Simulation summary

OFR2 predicts that Sc4Pd3In (R-3m) has a formation energy from the elements of -0.77 eV atom⁻¹.
HSE gives AuH6LiRb2 (I4/mmm) (remark: doubtful: it includes the strain energy of another functional's geometry) a formation energy from the elements of -0.16 eV atom⁻¹.
SG4 gives Cd2Be4Se3Te3 (P3m1) a formation energy from the elements of -0.38 eV atom⁻¹.
LDA predicts that 413 MAX phase AlN3Ti4 (remark: doubtful: it includes the strain energy of another functional's geometry) has a formation energy from the elements of -1.88 eV atom⁻¹.
WC predicts that CoO2S2Sr2Zn (P3m1) has a formation energy from the elements of -1.70 eV atom⁻¹.
MACE-MPA-0 (machine-learned potential) predicts that AlNb6Ti (Amm2) has a formation energy from the elements of -0.09 eV atom⁻¹.
PET-OMat-S (machine-learned potential) predicts that ZrTl2Ga (I4/mmm) has a formation energy from the elements of -0.03 eV atom⁻¹.
RPA@r2SCAN gives BMgN3Sr2 (P4/mmm) a formation energy from the elements of -0.88 eV atom⁻¹.